Computed values

We ran r²SCAN+SOC on RbKPb2As2 (space group P3m1) and found that its volume is 34.3 Å³ per atom. We ran BEEF-vdW on Fe2Rh5Si (space group Pbam) and found that its density of states within about 0.4 eV of the Fermi level is 0.836 states/eV per atom, its spin polarisation near the Fermi level is -4.57 % and its largest spin moment on one atom is 3.177 μB. We ran DFT-PBEsol on SrZnS2O8 (space group P-3) and found that its volume is 12.4 Å³ per atom. We ran PET-OMat-S (machine-learned potential) on InGa2Al3P6 (space group P3m1) and found that its energy of formation is -0.47 eV per atom. When Hf3SSe3Te2 (space group Cm) (-2.25% uniaxial strain along [010]) is calculated with MS1, the density of states within about 0.2 eV of the Fermi level is 0.116 states/eV per atom. We ran HISS on C10H24Cu2N4O8 (space group P-1) (remark: not the ground state) and found that its largest spin moment on one atom is 0.749 μB. When Rb2SrSn2Se4 (space group C2/m) (with the lattice vectors of Rb2SrSn2S4) is calculated with SG4 (remark: doubtful), the hole mass (harmonic mean over directions) is 0.531 m_e. When cadmium tin phosphide chalcopyrite is calculated with DFT (r2SCAN), the calculated band gap is 0.79 eV. Experimentally, it has a band gap of 1.17 eV (chalcopyrite).